crystal  symmetry  system  theory  result
BaSrMgPd  No. 160  neutral Pd antisite on the Sr site (Pd_Sr), 28-atom cell  DFT-r2SCAN  mean density of states in a window of roughly ±0.4 eV centred on EF 0.675 states/eV per atom
K2AgNiBr6  No. 148  -  DFT-r2SCAN  volume 28.1 Å3/atom